formula  symmetry  case  method  remark  conductance in the ballistic limit (Fermi energy shifted by -0.2 eV) [G₀]  conductance in the ballistic limit (Fermi energy shifted by -0.1 eV) [G₀]  conductance in the ballistic limit (Fermi energy shifted by +0.1 eV) [G₀]  conductance in the ballistic limit (Fermi energy shifted by +0.2 eV) [G₀]
palladium monosilicide  Pnma  freestanding NW (wire axis ∥ [001], D = 0.43 nm), 6 atoms per repeat, as Pd3Si3, 300 K, current along the wire  r2SCAN  not checked against measurements; partly reconstructed from the ideal cut  0.0062  0.0001  0.0002  0.0093
OsAl  Pm-3m  free-standing 0.8 nm diameter [110] nanowire, 16 atoms per repeat, as Al8Os8, 300 K, current along the wire  PBEsol + non-self-consistent spin-orbit coupling on rescaled r2SCAN geometries  not checked against measurements; partly reconstructed from the ideal cut; functionals differ widely on its moments; its moments gain little, and may vanish with more k-points; run without spin, though it may be magnetic  4.09  4.55  3.66  3.05